Simulation summary

We ran r2SCAN+rVV10 on O-adsorbed Ru(0001) (θ = 7.9 O/nm², initially adsorbate-free surface) (0.76 nm² cell) and found that its mean Bader charge (added O bonded to 3 Ru, in an hcp hollow) is -0.86 e and its mean O-Ru bond length (added O bonded to 3 Ru, in an hcp hollow) is 1.986 Å.